First-principles data

At the DFT (r2SCAN) level, Ba2Cu3 in R-3m shows a nearest neighbours (Cu–Cu) of 2.57 Å and a nearest neighbours (Ba–Cu) of 3.28 Å.
At the r²SCAN+U level, ZnNiF4 in P-1 shows a nearest neighbours (Zn–F) of 1.90 Å and a nearest neighbours (Ni–F) of 1.91 Å.
According to DFT (r2SCAN), Ni5In in Cmmm has a nearest neighbours (Ni–Ni) of 2.43 Å and a nearest neighbours (Ni–In) of 2.57 Å.
According to DFT (r2SCAN), ZnCo2MnN in No. 123 has a nearest neighbours (Co–N) of 1.88 Å, a nearest neighbours (Mn–N) of 1.93 Å and a nearest neighbours (Mn–Zn) of 2.66 Å.
At the DFT (r2SCAN) level, CoNb2B2 in No. 127 shows a nearest neighbours (B–B) of 1.79 Å, a nearest neighbours (Co–B) of 2.39 Å and a nearest neighbours (Nb–B) of 2.40 Å.
At the DFT (r2SCAN) level, In9Zn4Ca11 in No. 65 shows a nearest neighbours (Ca–Zn) of 2.99 Å, a nearest neighbours (Zn–In) of 3.00 Å and a nearest neighbours (Ca–In) of 3.27 Å.
At the DFT (r2SCAN) level, NiP2 (nickel diphosphide) in No. 58 shows a nearest neighbours (P–P) of 2.19 Å and a nearest neighbours (Ni–P) of 2.24 Å.
According to DFT (r2SCAN), Mn5MoV4 in No. 123 has a nearest neighbours (V–Mn) of 2.56 Å and a nearest neighbours (Mo–Mn) of 2.65 Å.
According to r²SCAN+rVV10, SnSrSeS in No. 25 has a nearest neighbours (Sn–S) of 2.72 Å, a nearest neighbours (Sn–Se) of 3.00 Å and a nearest neighbours (Sr–S) of 3.02 Å.
At the DFT (r2SCAN) level, TiGdNaO4 in No. 57 shows a nearest neighbours (Ti–O) of 1.74 Å, a nearest neighbours (Gd–O) of 2.22 Å and a nearest neighbours (Na–O) of 2.28 Å.
According to DFT (r2SCAN), Ga4Pd2Y3 in No. 12 has a nearest neighbours (Pd–Ga) of 2.50 Å and a nearest neighbours (Y–Ga) of 2.90 Å.
According to r²SCAN+rVV10, C12H9BrClN3O3 in No. 9 has a nearest neighbours (C–H) of 1.08 Å, a nearest neighbours (C–O) of 1.21 Å, a nearest neighbours (O–N) of 1.24 Å, a nearest neighbours (C–N) of 1.31 Å, a nearest neighbours (C–C) of 1.38 Å and a nearest neighbours (C–Cl) of 1.73 Å.
At the DFT (r2SCAN) level, NpPaCd2O8 in No. 65 shows a nearest neighbours (Np–O) of 1.92 Å, a nearest neighbours (Pa–O) of 2.01 Å and a nearest neighbours (Cd–O) of 2.27 Å.
According to DFT (r2SCAN), Th6TcIn2 in P-62m has a nearest neighbours (Th–Tc) of 2.89 Å and a nearest neighbours (Th–In) of 3.33 Å.
According to DFT (r2SCAN), Sn2Al3RuLa3 in No. 189 has a nearest neighbours (Al–Al) of 2.73 Å, a nearest neighbours (Ru–Al) of 2.78 Å, a nearest neighbours (La–Ru) of 2.92 Å and a nearest neighbours (Al–Sn) of 3.08 Å.
According to DFT (r2SCAN), BiAlPd2Zr2 in No. 122 has a nearest neighbours (Zr–Pd) of 2.65 Å, a nearest neighbours (Pd–Al) of 2.68 Å and a nearest neighbours (Pd–Bi) of 2.81 Å.
According to DFT (r2SCAN), Ru5TiSc4 in No. 123 has a nearest neighbours (Ti–Ru) of 2.67 Å and a nearest neighbours (Sc–Ru) of 2.74 Å.
According to r²SCAN+rVV10, AmRb3P2S8 in No. 4 has a nearest neighbours (P–S) of 2.01 Å, a nearest neighbours (Am–S) of 2.87 Å and a nearest neighbours (Rb–S) of 3.29 Å.
According to r²SCAN+rVV10, C10H10AgBF4N4S in No. 18 has a nearest neighbours (C–H) of 1.08 Å, a nearest neighbours (C–N) of 1.33 Å, a nearest neighbours (B–F) of 1.40 Å, a nearest neighbours (C–S) of 1.81 Å and a nearest neighbours (Ag–N) of 2.29 Å.
At the DFT (r2SCAN) level, Pt6Cu5Ga in Immm shows a nearest neighbours (Pt–Cu) of 2.59 Å and a nearest neighbours (Pt–Ga) of 2.61 Å.
At the DFT (r2SCAN) level, Be6Cu6Ti in No. 71 shows a nearest neighbours (Be–Be) of 2.17 Å, a nearest neighbours (Cu–Be) of 2.28 Å and a nearest neighbours (Ti–Cu) of 2.63 Å.
According to DFT (r2SCAN), Pt7SnGe2 in I4/mmm has a nearest neighbours (Pt–Ge) of 2.51 Å and a nearest neighbours (Pt–Sn) of 2.84 Å.
According to DFT (r2SCAN), Fe16SiC4 in C2/m has a nearest neighbours (Fe–C) of 1.96 Å and a nearest neighbours (Fe–Si) of 2.42 Å.
According to r²SCAN+rVV10, CrZn2Cs2Te4 in No. 12 has a nearest neighbours (Zn–Te) of 2.63 Å, a nearest neighbours (Cr–Te) of 2.81 Å and a nearest neighbours (Cs–Te) of 3.80 Å.